* bare (110)-oriented tungsten surface, surface W atom (bonded to 10 W, and to 3 C of the adsorbate; 0.1 Å above the adsorbate-free surface's top heavy atom) beside intact adsorbed (benzene)(1,3-cyclohexadiene)ruthenium, θ = 0.88 nm⁻²: PBEsol ΔSCF on r2SCAN+rVV10 geometries (remark: its lab check passed, but had no case like this; partly dissociated, with a bond stretched by over 18%) W 4f7/2 binding energy (referenced to the Fermi level, calibrated to one measured line) 31.29 eV, XPS chemical shift of W 4f7/2 from the substrate component -0.11 eV